First-principles data

Ti7AlN2 in Fm-3m was studied in BEEF-vdW, where its density of states within about 0.2 eV of the Fermi level equals 1.049 states/eV per atom, its shear modulus (Hill average) equals 73.51 GPa, its Young's modulus (Hill average) equals 191.3 GPa, its elastic constant C11 equals 255.6 GPa, its elastic constant C12 equals 113.2 GPa and its elastic constant C44 equals 75.06 GPa.
CdSn4Se5 in I4/m ((001)-plane biaxial strain: -1.5%) was studied in r2SCAN (remark: doubtful: the cells may differ in a second way, such as a distortion that only some of them made, so their differences needn't come from the stated change), where its volume equals 26.3 Å³ per atom.